ωB97M-V//ωB97X-D3(BJ) run on gaseous HfF4(NHMe2), name: (dimethylamine)tetrafluorohafnium (remark: not checked against measurements; the ion is at best metastable; a dipole-bound anion wouldn't show in this basis) finished: adiabatic electron affinity = -0.37 eV
rev-vdW-DF2 run on SiBrCl2 adsorbed on the (131) surface of C54-phase TiSi2 with mixed Si/Ti termination (lattice parameters a < b < c) finished: shortest bond from adsorbate Si to surface Ti = 2.54 Å, shortest bond from adsorbate Si to surface Si = 2.89 Å, shortest bond from adsorbate Cl to surface Ti = 2.41 Å, shortest bond from adsorbate Br to surface Ti = 2.65 Å, longest Cl-Si bond length within the adsorbate = 2.37 Å, Si-Br bond length within the adsorbate = 2.54 Å
ωB97M-V without VV10//ωB97X-D3(BJ) run on gaseous Li(OAc), name: (acetato)lithium (remark: not checked against measurements) finished: mean static electronic polarizability = 5.72 Å³
r²SCAN+rVV10//rev-vdW-DF2 run on splitting of SiI3CH3* into CH3* and SiI3* on the tetragonal MoSi2(112) surface with silicon as the outermost layer (remark: not checked against measurements) finished: reaction energy (each species adsorbed separately) = -1.34 eV
r²SCAN on HSE06 geometries run on sapphire (Al2O3), P_{Al}, charge -3, spin 1/2, about C1 symmetry, nucleus: O with 4 Al at 1.79 to 2.02 Å, 2.78 Å from the atom with the most spin (remark: this charge is never the stable one) finished: quadrupole coupling eQVzz/h of ¹⁷O = 2.58 MHz, net spin on the atom (in its Voronoi cell) = 0.036 electrons
r²SCAN+rVV10 run on (-111)-oriented monoclinic ZrO2 after surface hydroxylation (4.5 × 10¹⁴ OH/cm² in bridging sites), C atom (bonded to 2 C and O) of intact adsorbed acetylacetone (enol), coverage 0.75 per nm² (remark: at best metastable, as a reacted form is lower; a bond of the surface opens) finished: shortest bond length C-C = 1.35 Å, longest bond length C-C = 1.49 Å, bond length C-O = 1.36 Å, height above the adsorbate-free surface's top heavy atom = 1.7 Å
LDA on r²SCAN+rVV10 geometries run on isolated slab with 8 metal-atom layers built from bulk ferroelectric Pca21 HfO2 in the (011) orientation, polar axis c, with 2 H2O taken up on each face and 1 × (H⁺ taken off on the positive face and H⁺ added on the negative face) per 37 Å² cell (remark: not checked against measurements) finished: surface energy (mean of both faces, relative to the crystal and free H2O at 0 K) = 0.16 J/m2, energy relative to the bulk monoclinic (P21/c) phase and free H2O at 0 K = 95.8 meV per cation, energy of the crystal that it was cut from relative to the bulk monoclinic (P21/c) phase = 48.6 meV per cation
r²SCAN+rVV10//rev-vdW-DF2 run on TiCl4* + AlH2* -> AlH2Cl* + TiCl3* on γ-TiAl(110) with Al termination (remark: the same calculation in rev-vdW-DF2 missed its lab check; the slab's lower magnetic state isn't used) finished: activation barrier from the separately adsorbed reactants = 0.40 eV
r²SCAN+rVV10 run on O(2×2)/Ru(0001) (θ = 0.25 ML, hcp hollow), reaction SiMe3(NMe2) → SiMe3* + NMe2* (dissociative adsorption), 1.01 nm² cell finished: Bader charge of the reacting Ru atom at the transition state = 0.37 e, Bader charge of the reacting Si atom at the transition state = 2.99 e, Bader charge of the reacting N atom at the transition state = -1.11 e
DFT-r2SCAN run on Si, C_{i}–C_{i} pair, charge -1, C2h symmetry, local vibrational mode: the 3rd highest of 5 finished: isotope shift of the harmonic wavenumber (¹³C in place of ¹²C at both of the defect's C) = -21.6 cm-1, isotope shift of the harmonic wavenumber (³⁰Si in place of ²⁸Si at a Si 1.79 Å from the defect's C) = -4.7 cm-1
optB88-vdW//rev-vdW-DF2 run on layer of adsorbed OH on Si-terminated ZrSi2(021) (lattice parameters c < a < b), 0.92 nm² cell (remark: not checked against measurements; the surface itself rearranges; at best metastable in rev-vdW-DF2) finished: mean formation energy per adsorbate (13.1 per nm², against H2O(g) and H2(g)) = -1.28 eV
RPBE//r²SCAN+rVV10 run on GaN(0001), with OH on three in four of the top Ga atoms and H2O on the rest, after replacing 2.9 OH per nm² by Br, reaction OH(surface) + 1/2 Br2(g) → Br(surface) + 1/2 O2(g) + 1/2 H2(g), 1.05 nm² cell (remark: not checked against measurements; a rebuilt layer, which a real surface needn't reach; the polar slab has an unscreened field; the starting surface has a lower form) finished: mean reaction energy (from zero up to this coverage) = 1.25 eV
DFT-r2SCAN run on In-Ga-Zn oxide (amorphous, 4:2:3 metal atomic ratio), O atom (bonded to 3 In; 3.31 Å from the defect) at an O vacancy (charge 0; the missing O was bonded to 3 In; nearest metals In at 1.5 Å, In at 2.1 Å, In at 2.5 Å, Zn at 2.8 Å and Zn at 3.3 Å) (remark: such values missed their lab check; a learned potential made the glass) finished: quadrupole coupling C_Q of ¹⁷O = 4.45 MHz, field-gradient asymmetry η = 0.78
CCSD(T)//PBE0-D3(BJ) run on the gas-phase reaction GeMe3(NEt2) → GeMe2(NEt2) + Me finished: bond dissociation enthalpy at 298 K = 324.0 kJ/mol
optB88-vdW//rev-vdW-DF2 run on reaction Ti(N(CH3)2)2Cl2* → Ti(N(CH3)2)Cl2* + N(CH3)2* on N/Ti-terminated TiN(100) (remark: the same calculation in rev-vdW-DF2 missed its lab check) finished: activation barrier from the adsorbed reactant = 1.62 eV, energy of the transition state relative to the gas-phase reactant = -2.00 eV
r²SCAN ΔSCF on r²SCAN+rVV10 geometries run on bare NiAl(110), N atom (bonded to 3 C and Al) of intact adsorbed AlH3(NMe3), coverage 1.08 per nm² (remark: not checked against measurements; the hole is probably overscreened in this small cell) finished: core-level N 1s binding-energy shift (relative to N bonded to 3 C and Al in gaseous AlH3(NMe3), after adding the adsorbate-free surface's work function) = -0.25 eV, final-state (screening) part of the N 1s shift (relative to N bonded to 3 C and Al in gaseous AlH3(NMe3), after adding the adsorbate-free surface's work function) = -1.74 eV
DFT-PBEsol run on TiO2 in the rutile structure with Gd on 1 of the Ti sites and H on 1 of the interstitial sites in 8 formula units, lowest arrangement found, stress-free, space group P1, the ideal rutile cell's axes a ≤ b (remark: the same calculation in PBEsol on the r2SCAN+rVV10 structure missed its lab check) finished: optical permittivity along a = 6.06, optical permittivity along b = 6.07, optical permittivity along c = 6.90
TASK on r²SCAN geometries run on ZnO:Sn (P6₃mc) with [Sn] = 8.8×10²⁰ cm⁻³ (2.08% of Zn sites), periodic array of neutral dopants, at the undoped r2SCAN lattice, no spin-orbit coupling (remark: not checked against measurements; the conduction band edge is ill-defined) finished: shift on doping of the lowest level into which the conduction band edge splits = -0.529 eV, spectral weight of the lowest level into which the conduction band edge splits = 71 %, shift on doping of the second-lowest level into which the conduction band edge splits = 0.867 eV, spectral weight of the second-lowest level into which the conduction band edge splits = 28 %
ωB97M-V//ωB97X-D3(BJ) run on gaseous MnH(CO)3, name: tricarbonylhydridomanganese (remark: a ground state's spin is unsure; spin-contaminated) finished: change in the anion's energy on relaxing from the neutral's geometry = -0.33 eV
DFT-HSE06 run on InGaZnO4 [P2/m], Hg on Ga's site, with its cations ordered, net spin 1 μB at charge 0 and 0 μB at charge -1 (remark: from an extrapolated curve; such barriers missed their lab check, and real ones can be far lower) finished: classical capture barrier from the configuration-coordinate curves (hole capture at charge -1) = 0.07 eV
DD-r²SCAN + one-dimensional multiphonon theory with HSE06 coupling run on zinc-blende SiGe [F-43m], Rh on Si's site, an ordered alloy, net spin 1 μB at charge 0 and 0 μB at charge -1 (remark: the same atoms are lower as another defect; from an extrapolated curve; depends on where the coupling is taken; such values missed their lab check badly, and real capture can be far faster) finished: direct multiphonon capture cross-section at 300 K (electron capture at charge 0) = 1.6e-15 cm²
DFT-PBEsol run on Mg/O co-substituted wurtzite Al0.67Sc0.33N (4.17% of cation sites Mg, 4.17% of anion sites O), stress-free, one quasi-random Al30Sc16Mg2N46O2 cell, lowest unconstrained path found for polarization reversal in 48 formula units (remark: not checked against measurements) finished: switching barrier = 31.4 meV per formula unit
RPBE//rev-vdW-DF2 run on surface reaction Co(C2H4)Cl_ads → CoCl_ads + C2H4_ads at the Al/Co-terminated (110) surface of CoAl (remark: this method puts whole depositions too far uphill; the program warned about an electronic state) finished: reaction energy (each species adsorbed separately) = -0.90 eV
r²SCAN+rVV10 run on a shorted capacitor of polar (Pca21) Hf0.5Zr0.5O2 (001) between W(110) electrodes, 8 cation planes thick, ordered alloy, bcc W strained to fit the film, abrupt single-domain model, polarization counted from cubic fluorite, with 1/2 O added for each outermost cation at its top interface, polarized toward the top interface, at the interface that the polarization points toward (remark: not checked against measurements) finished: distance from the film's outermost cations to the electrode's first plane = 2.68 Å, buckling of the electrode's first plane = 0.30 Å, Bader charge of the nearer half of the electrode = 3.88 e/nm², mean Bader charge of the film's outermost O = -1.26 e, greatest height of the film's O beyond its outermost cations = 1.33 Å
r²SCAN ΔSCF on r²SCAN+rVV10 geometries run on bare RuAl(110), surface Ru atom (bonded to H, 6 Al and 4 Ru, and to C of the adsorbate; 0.1 Å above the adsorbate-free surface's top heavy atom) beside reacted SiMe3F (split into C2H6FSi (on Ru) and CH3 (on Ru)), coverage 1.00 per nm² (remark: its lab check passed, but had no case like this; other products may be lower) finished: core-level Ru 3d5/2 binding-energy shift (relative to the substrate's own line) = 0.18 eV, initial-state part of the Ru 3d5/2 shift (relative to the substrate's own line) = 0.25 eV, final-state (screening) part of the Ru 3d5/2 shift (relative to the substrate's own line) = -0.07 eV
transition-state theory on optB88-vdW//r²SCAN+rVV10 run on non-crystalline SiO2 with 4.1 surface OH groups per square nanometer, reaction O-[C3H9Si]* + HfI4 → O-HfI3* + [C3H9Si]I at a full inhibitor layer of (dimethylamino)trimethylsilane (bound by SiMe3(NMe2) + H* → SiC3H9* + C2H7N; 2.8 per nm²), 1.45 nm² cell, gas at 10 Pa (remark: not checked against measurements; one patch of a glass that a learned potential made; the slab has a lower form; with estimated vibrations) finished: log10 of the net rate per site in s⁻¹, ignoring competing reactions (150 °C) = -17.9, log10 of the net rate per site in s⁻¹, ignoring competing reactions (250 °C) = -14.7, log10 of the net rate per site in s⁻¹, ignoring competing reactions (350 °C) = -12.5
r²SCAN+rVV10//rev-vdW-DF2 run on elementary step SiH2OH* + * → SiH2* + OH* on Mo(111) (remark: the same calculation in rev-vdW-DF2 missed its lab check) finished: activation barrier from the adsorbed reactant = 0.69 eV
PBE0-D3(BJ)//ωB97X-D3(BJ) run on removal of one oxygen atom from an isolated MoO2(NH2)2 molecule to leave MoO(NH2)2 (remark: not checked against measurements; a ground state's spin is unsure) finished: bond dissociation energy at 0 K = 6.68 eV
PBEsol ΔSCF on HSE06 geometries run on Si3N4 on Si(001), N atom (bonded to 4 Si at 1.83 to 1.95 Å; 5.4 Å from the defect's centre; 0.6 Å into the amorphous Si3N4 from the interface) at a Si vacancy with added 2 H (charge +1; spin moment 1 μB; 3.8 Å into the Si from the interface) in a stack (remark: atoms' shifts narrowly missed their lab check; one small model of the interface) finished: initial-state part of the N 1s shift (relative to the same atom without the defect) = 1.99 eV, final-state (screening) part of the N 1s shift (relative to the same atom without the defect) = -0.41 eV
TASK on r²SCAN+rVV10 geometries run on orthorhombic (Pca2_1) Hf0.5Zr0.5O2(111) ferroelectric capacitor with Ru(0001) electrodes at zero bias, 6 cation planes thick, ordered alloy, hcp Ru strained to fit the film, abrupt single-domain model, polarization counted from cubic fluorite, with Nb in place of all the outermost cations and 1/2 O added for each outermost cation at its top interface, at the top electrode (remark: the same calculation in r2SCAN+rVV10 missed its lab check; includes any change in the interface's bonding) finished: change in the electron barrier on polarization switching (pointing away from the electrode minus toward it) = -0.55 eV
ωB97M-V//ωB97X-D3(BJ) run on gas-phase dissociation WCl5(NEtMe)⁻ → WCl5⁻ + NEtMe (remark: not checked against measurements; far from the other functionals) finished: dissociation energy at 0 K = 2.26 eV
DFT-r2SCAN run on amorphous ternary oxide containing gallium and zinc in a mole ratio of 1 to 2, O atom (bonded to 2 Ga and 2 Zn at 1.84 to 2.42 Å), defect-free, quenched sample 1 (remark: such values missed their lab check; a learned potential made the glass) finished: quadrupole coupling C_Q of ¹⁷O = 4.61 MHz, field-gradient asymmetry η = 0.50